{"formula": "monoclinic HfO2", "sg": "P21/c", "case": "Ba on Hf's site next to F on O's site, charge -1, on the O site with 3 Hf at 2.04 to 2.14 Å", "xc": "r2SCAN", "remark": "such values missed their lab check", "initial-state O 1s BE shift vs. pristine bulk (one atom, 5.0 Å from defect center) [eV]": -0.48}